{"compound": "cubic GaAs", "system": "C-Ga pair (C_As–Ga_As), charge 0, spin 1/2, about Cs symmetry, nucleus: As with 4 Ga at 2.46 to 2.48 Å, 3.79 Å from the atom with the most spin, mean of 2 alike", "method": "r2SCAN on HSE06 geometries", "remark": "probably depends on the cell's size; the isotropic part lacks core polarization; in a test radical the isotropic part was over 25% off the all-electron value", "A_iso(⁷⁵As) [MHz]": 26.0, "axial component T of the As-75 hyperfine tensor (A∥ = a_iso + 2T) [MHz]": 10.8}